1. SnGeSi2O8 in Cmm2, +1.6% biaxial strain in the (100) plane: DFT (r2SCAN) mean electron effective mass 0.31 electron masses
2. Ti2PbSnO6 in P4mm: DFT (PBE) (remark: doubtful) mean electron effective mass 1.08 electron masses